Computed values

HfO2 (amorphous, 6.7 surface OH per nm²), N atom (bonded to 2 C and Si, and to Hf of the surface) of intact adsorbed SiH2(NMe2)2, adsorbed at an areal density of 0.84/nm² by r²SCAN on r²SCAN+rVV10 geometries (remark: one small patch, and a learned potential made the glass) -> Bader charge on N in the ground state -1.50 e, q_Bader(N) with the core hole (hole charge included) -1.32 e, gain in QTAIM electron population of the adsorbate due to the core hole (exaggerates the charge transfer) 0.14
AlN(0001), with OH on three in four of the top Al atoms and H2O on the rest, N atom (bonded to 2 C and Hf; accepting an H bond from O; one of 3 alike) of intact adsorbed Hf(NMe2)4, coverage 1.00 per nm² by r²SCAN on r²SCAN+rVV10 geometries (remark: the slab has an unscreened polarization field; the surface is metastable, as it has a lower form; at best metastable, as a reacted form is lower) -> Bader charge on N in the ground state -1.29 e, q_Bader(N) with the core hole (hole charge included) -1.20 e, gain in QTAIM electron population of the adsorbate due to the core hole (exaggerates the charge transfer) 0.13, difference between the highest and lowest initial-state N 1s shifts of like atoms 0.29 eV
GaN, Ir_i, q = -1 by r²SCAN -> mean Bader charge per atom for 2 N atoms lying 2.1 Å from the defect center -1.50 e, QTAIM charge of a single Ga atom 2.2 Å away from the defect centre 1.22 e, mean Bader charge per atom for 2 Ga atoms lying 2.4 Å from the defect center 1.57 e, QTAIM charge of a single N atom 2.5 Å away from the defect centre -1.58 e, mean Bader charge per atom for 2 Ga atoms lying 2.5 Å from the defect center 1.60 e, QTAIM charge of a single N atom 3.0 Å away from the defect centre -1.57 e
Si3N4(0001) (β phase, NH2: 6.0 nm⁻², NH: 6.0 nm⁻²), N atom (in C4H12N2Sb; bonded to 2 C and Sb; one of 2 alike) of the adsorbed product of the step N-H* + Sb(NMe2)3 → N-Sb(NMe2)2* + HNMe2, adsorbed at an areal density of 0.67/nm² by r²SCAN on r²SCAN+rVV10 geometries (remark: the product may have lower forms; less sure, as electrons probably drifted into a level that the hole pulls down) -> q_Bader(N) with the core hole (hole charge included) -1.18 e, gain in QTAIM electron population of the adsorbate due to the core hole (exaggerates the charge transfer) 0.15
hexagonal BN, V_B–H_i complex, at the measured lattice, charge -2, atom: N with 2 B at 1.38 Å, 1.5 Å from the defect by r²SCAN -> ground-state Bader charge of N -2.12 e, Δq_Bader(N) relative to the pristine bulk 0.10 e